Al8N2AsP3Sb2 (C2)
functional: r2SCAN meta-GGA
mean distance from the Al site to its first shell of neighbours: 1.948 Å